Compound	Case	Method	Remark	Hf 4f7/2 XPS binding energy referred to the vacuum level of the surface before adsorption and calibrated to a single measured peak [eV]
HfO2(001) (monoclinic, hydroxylated, bridging OH at 7.6 nm⁻²)	Hf atom (in C9H24HfN3; bonded to 3 N, and to 3 O of the surface) of the adsorbed product of the step O-H* + Hf(NEtMe)4 → O-Hf(NEtMe)3* + HNEtMe, adsorbed at a surface density of 0.95 × 10¹⁴ per cm²	r2SCAN ΔSCF on r2SCAN+rVV10 geometries	its lab check passed, but had no case like this; its calibration, in a metal, may not carry over; the product may have lower forms; less sure for a transition metal in a compound	20.64